Calculated properties

| Crystal | Space group | System | Method | Remark | Result |
|---|---|---|---|---|---|
| a-MoO₃ surface (4.1 OH nm⁻²) representing the native oxide of molybdenum | - | reaction C3H9OSi* + H2 → C3H10OSi + H* at a full inhibitor layer of (dimethylamino)trimethylsilane (bound by SiMe3(NMe2) + H* → SiC3H9* + C2H7N; 2.7 per nm²), slab cell with a surface area of 1.46 nm² | r2SCAN+rVV10 | one patch of a glass that a learned potential made | Bader charge of the reacting O atom at the transition state -1.44 e |
| adsorbate-free Cu (111) facet | - | Hf atom (bonded to 4 I, and to 4 Cu of the surface) of intact adsorbed HfI4, at a coverage of 1.14/nm² | r2SCAN ΔSCF on r2SCAN+rVV10 geometries | its lab check passed, but had no case like this; its calibration, in a metal, may not carry over; less sure for a transition metal in a compound | Hf 4f7/2 core-level binding energy (CLBE, Fermi-level reference, aligned to one measured peak) 15.83 eV |
| the gas-phase silylation CuCl + SiHCl3 → Cu(SiCl3) + HCl | - | - | ωB97M-V//ωB97X-D3(BJ) | not checked against measurements | enthalpy of reaction at 298 K 52.6 kJ mol⁻¹; reaction free energy ΔG at 100 °C and 1 bar 54.4 kJ mol⁻¹; reaction free energy ΔG at 200 °C and 1 bar 55.1 kJ mol⁻¹; reaction free energy ΔG at 300 °C and 1 bar 55.8 kJ mol⁻¹; reaction free energy ΔG at 400 °C and 1 bar 56.5 kJ mol⁻¹ |
| clean Si(100)-p(2×2) buckled-dimer surface after addition of 13.5 F atoms per nm² | - | recoil ejection of SiF3 from the surface, 4.865 eV center-of-mass recoil of SiF₃ along the outward normal, with its Si atom 1.24 Å below the highest atom and 1 Si-Si bond to the substrate, cell area 1.18 nm², T = 0 K, one trajectory | r2SCAN molecular dynamics | - | outward z-displacement of SiF₃ at time 16.03 fs 0.52 angstrom; outward z-displacement of SiF₃ at time 35.89 fs 1.07 angstrom; outward z-displacement of SiF₃ at time 55.22 fs 1.52 angstrom; outward z-displacement of SiF₃ at time 84.64 fs 2.03 angstrom; outward z-displacement of SiF₃ at time 130.41 fs 2.52 angstrom; outward z-displacement of SiF₃ at time 195.79 fs 3.02 angstrom |
| gas-phase reaction CoS₂⁻ → CoS⁻ + S | - | - | ωB97M-V//ωB97X-D3(BJ) | not checked against measurements; a ground state's spin is unsure | 0 K dissociation energy 4.27 eV |
| quartz (SiO₂) | P3₂21 | phosphorus replacing silicon (P_Si), charge 0, spin 1/2, about C2 symmetry, nucleus: P with 4 O at 1.59 to 1.67 Å, part of the defect and with the most spin | PBEsol on HSE06 geometries | this charge is never the stable one; the isotropic part lacks core polarization; in a test radical the isotropic part was over 25% off the all-electron value | isotropic ³¹P hyperfine coupling constant 3002 MHz; ³¹P anisotropic hyperfine coupling constant b (A∥ = a + 2b) 120 MHz |
| Pt-substitutional Ta in freestanding ML 1T-PtSe₂ | - | - | rev-vdW-DF2 | not checked against measurements | formation energy when neutral (from bcc Ta and fcc Pt) -0.43 eV |
| wurtzite Al0.75Sc0.25N with Mg on 8.33% of the cation sites and Ti on 8.33% of the cation sites | - | stress-free, one quasi-random Al28Sc12Ti4Mg4N48 cell, single domain | r2SCAN+rVV10 | this method missed its lab check | d33 24.4 pm/V; d31 -8.7 pm/V; d15 -2.2 pm/V; d33,f of a substrate-clamped film along the c axis 12.92 pm/V |
| beta-Ga2O3 | C2/m | Hg on Ga's site, on the Ga site with 6 O neighbours at a mean 2.00 Å, net spin 1 μB at charge 0 and 0 μB at charge -1 | HISS | this method missed its lab check | (0/−) charge transition level above the VBM 2.08 eV; (0/−) charge transition level below the CBM 3.31 eV |
| H/Ru(0001) (1 ML, fcc hollow) | - | C atom (bonded to H and 2 N; C-N 1.32 to 1.34 Å) of intact adsorbed 1,2,4-triazole, at a coverage of 0.99/nm² | r2SCAN ΔSCF on r2SCAN+rVV10 geometries | not checked against measurements | initial-state part of the C 1s shift (relative to C bonded to H and 2 N in gaseous triazole, 1.32 and 1.34 Å from its heavy neighbours, after adding the adsorbate-free surface's work function) 1.14 eV |
| low-density a-InGaZnO₄ model with ρ = 5.24 g·cm⁻³ | - | O atom (bonded to 2 In and 1 Ga; 3.46 Å from the defect) at an O vacancy (charge 0; the missing O was bonded to 2 In and 1 Zn; nearest metals In at 1.8 Å, Zn at 2.1 Å, In at 2.5 Å, Ga at 3.1 Å and Ga at 3.6 Å) | r²SCAN | not checked against measurements; a learned potential made the glass; with the core hole its sign may differ | O 1s XPS binding energy shift (initial-state approximation) referenced to the mean of all O sites in the defect-free film -0.18 eV; defect-induced initial-state shift in the O 1s binding energy of the same atom 0.14 eV |
| hawleyite (CdS) | - | antimony replacing sulfur (Sb_S) | DD-RSH-CAM | an unsure finite-size correction; this method missed its lab check | (5+/3+) charge transition level above the VBM 0.45 eV; (5+/3+) charge transition level below the CBM 2.23 eV |